Computed values

[r2SCAN meta-GGA] Cl at the coincidence interface of Ir(111) with N-terminated WC-type TaN(0001), most stable site, one solute atom per 1.02 nm², matched at 16:13 surface cells, rotated by 13.9°, TaN strained by 2.7% and 2.7% (remark: an idealized interface, with no sites tried inside the TaN): minimum Cl-N distance from the solute = 2.14 angstrom, minimum Cl-Ir distance from the solute = 2.23 angstrom, Cl solute charge from Bader analysis = -0.30 e, Voronoi volume of the Cl solute = 20.5 Å^3